Computed values

Formula	Space group	Method	Remark	net magnetic moment μ [μ_B/atom]
potassium iron oxide K13Fe4O17	I4, No. 79	r2SCAN+U	-	0.32
IMo2NbTe5	R3m, No. 160	r2SCAN+rVV10	-	0.00
Br2Mg3S4Si	I4_1/amd, No. 141	r2SCAN meta-GGA	-	0.00
Ho2Ir7	R-3m	DFT (PBE)	4f moments left out	0.00